Calculations on a neutral H interstitial in Zr4C2NO (#166) (32-atom cell) with DFT (LDA) yield a density of states within about 0.4 eV of the Fermi energy of 0.306 states/eV per atom.